| formula | space group | functional | calculated band gap [eV] |
|---|---|---|---|
| tetragonal Ag2 Be1 Sn1 Te4 | I-4 | G0W0 with spin-orbit coupling | 1.02 |
| triclinic Ag1 Cu15 Ga16 S16 Te16 | P1 | r²SCANh | 1.59 |